Calculated properties

Q: What does TASK give for an O vacancy near the interface of orthorhombic HfO2(100) on amorphous SiO2 (0.7 Å into the orthorhombic HfO2 from interface 1) (remark: one site in one model; shallow levels aren't counted; a lower state of another sort isn't counted)?
A: The stable charge with the Fermi level at the VBM of orthorhombic HfO2 is 2 e and the stable charge with the Fermi level at the CBM of orthorhombic HfO2 is 0.00 e.